Computed values

Crystal	Space group	Case	Theory	Remark	Result
Si7C5	Pm, monoclinic	neutral Si vacancy defect (Vac_Si) (site 7 of 7), 24 atoms/cell	PBEsol	-	density of states within about 0.4 eV of the Fermi energy 0.192 states/eV per atom
LaAg8Zn4	C2/m, monoclinic	neutral antisite Ag on the Zn sublattice (Ag_Zn), 26 atoms/cell	HSE06	-	density of states within about 0.4 eV of the Fermi energy 0.343 states/eV per atom
Ba3ScHf2O9	P-3m1	neutral N interstitial, 30-atom cell	HSE06	doubtful: the average over energy may be far from the value at the Fermi level itself, and can even change the other way	density of states within about 0.4 eV of the Fermi energy 0.090 states/eV per atom
IrO2	Pa-3	Cd substituting for Ir, 6.25% Cd	r²SCAN+SOC	-	density of states within about 0.4 eV of the Fermi energy 0.566 states/eV per atom
Ga5N3P2	R3m, rhombohedral	Zn at the Ga position (Zn_Ga) (site 3 of 5), sublattice concentration 1/15	HSE06	-	density of states within about 0.4 eV of the Fermi energy 0.062 states/eV per atom
Pd4Pt4Si3Ge	I4mm, tetragonal	-	r2SCAN	-	density of states within about 0.4 eV of the Fermi energy 0.208 states/eV per atom; highest Γ-point phonon frequency of the simulation cell 440.7 cm-1; ΔH_mix relative to PdPtGe (P4/nmm) and PdPtSi (P4/nmm) 2.095 meV atom⁻¹
La3Pt7Ag2	C2/m, monoclinic	Au at the Ag position (Au_Ag), sublattice concentration 1/6	r2SCAN	-	density of states within about 0.4 eV of the Fermi energy 0.529 states/eV per atom
Hf2Zr3Sb3	P63/mcm	neutral Sb vacancy, 32-atom cell	HSE06	-	density of states within about 0.4 eV of the Fermi energy 0.576 states/eV per atom
ZrNbW4	F-43m	-	MS2	-	density of states within about 0.4 eV of the Fermi energy 0.584 states/eV per atom
HfTa2Nb3N6	P-6m2, hexagonal	Zr at the Ta position (Zr_Ta), sublattice concentration 1/8	HSE06	-	density of states within about 0.4 eV of the Fermi energy 0.156 states/eV per atom
TaW4Mo3	Pmmm, orthorhombic	-	HSE12s	-	density of states within about 0.4 eV of the Fermi energy 0.342 states/eV per atom
Hf3O	R-3c, rhombohedral	-	PBEsol	-	density of states within about 0.4 eV of the Fermi energy 0.453 states/eV per atom
BiNiF6	R-3, rhombohedral	Zn at the Ni position (Zn_Ni), sublattice concentration 1/4	r2SCAN	-	density of states within about 0.4 eV of the Fermi energy 0.185 states/eV per atom
Ge6Si5C	Pm	Bi substituting for Ge (site 2 of 6), 1 in 12	SG4	-	density of states within about 0.4 eV of the Fermi energy 0.145 states/eV per atom
Ru4Pt	P63/mmc, hexagonal	-	PBEsol	-	density of states within about 0.4 eV of the Fermi energy 0.926 states/eV per atom
Ba3Pd7In2	C2/m, monoclinic	Tl at the In position (Tl_In), sublattice concentration 1/6	PBEsol	-	density of states within about 0.4 eV of the Fermi energy 0.436 states/eV per atom
W3Si5C8	Pm, monoclinic	neutral C vacancy defect (Vac_C) (site 6 of 8), 64 atoms/cell	PBEsol	-	density of states within about 0.4 eV of the Fermi energy 0.353 states/eV per atom
Mn4CoNi15	P4/mmm, tetragonal	Cu at the Mn position (Cu_Mn) (site 1 of 2), 12.5% Cu doping	r2SCAN	-	density of states within about 0.4 eV of the Fermi energy 0.729 states/eV per atom; spin polarization near EF -50.87 %; net magnetic moment of the simulation cell (spin only) 49.87 μB; largest on-site spin moment 3.656 μB
Rb2Mo3As3	P-6m2, hexagonal	-	r2SCAN	-	density of states within about 0.4 eV of the Fermi energy 0.502 states/eV per atom
Pt2S3	R-3m	Rh substituting for Pt (3-fold site), 1 in 12	rVV10	-	density of states within about 0.4 eV of the Fermi energy 0.277 states/eV per atom
TiPd2	I4/mmm	Cd substituting for Ti, 20% Cd	LDA	-	density of states within about 0.4 eV of the Fermi energy 0.674 states/eV per atom
Hf5S3Se5Te2	P3m1, trigonal	P at the Se position (P_Se) (site 2 of 5), sublattice concentration 1/15	rVV10	-	density of states within about 0.4 eV of the Fermi energy 0.196 states/eV per atom
ZrCuSn	P31m	neutral Cu-on-Zr antisite, 27-atom cell	PBEsol	-	density of states within about 0.4 eV of the Fermi energy 0.451 states/eV per atom
HgSb2	P-3m1, trigonal	Bi at the Sb position (Bi_Sb), 5.56% Bi doping	HSE03	-	density of states within about 0.4 eV of the Fermi energy 0.295 states/eV per atom